When Y5C2Te3 (P-6m2, no. 187) (partner: Mg(0001)) is calculated with r2SCAN+rVV10, the r2SCAN+rVV10 work of adhesion Wad with Mg(0001) is 1.56 J m-2.
When Ta6CN2 (P-31m, no. 162) (partner: Mg(0001), face: (0 0 1)) is calculated with r2SCAN+rVV10, the r2SCAN+rVV10 work of adhesion Wad with Mg(0001) is 3.39 J m-2.